Within PBEsol (partly with r²SCAN force constants) + T-matrix and Boltzmann transport, the point defect Zr_Ga in ZnInGaO4 (IGZO) (R3m, rhombohedral) (ordered approximant, net defect charge +1 e, 1×10²⁶ defects/m³, e-ph scattering omitted) (remark: the same calculation in r2SCAN missed its lab check on dopants that give free carriers; the defect's scattering is probably a little low; the real, disordered material conducts heat much less well) is found to have a phonon thermal conductivity normal to the c-axis at 300 K of 24.1 W/m·K and a lattice contribution to the thermal conductivity in the c direction at 300 K of 18.0 W/m·K.

B diffusing interstitially in alpha-quartz silicon dioxide (path: the lowest for long-range travel along one line, charge +3) was studied in PBEsol (remark: a rival form or path lies close; not checked against measurements), where its lowest principal component of the activation elastic dipole tensor, transition state minus the orientation average of the ground state (positive if the crystal expands) equals -4.3 eV, its ΔP_2 (ΔP_1 ≤ ΔP_2 ≤ ΔP_3), principal values of the saddle-point elastic dipole minus the orientation-averaged ground-state dipole, positive = expansive equals -1.5 eV and its ΔP_max, largest principal elastic dipole of the transition state after subtracting the orientation-averaged ground-state dipole (positive for dilatation of the crystal) equals 2.1 eV.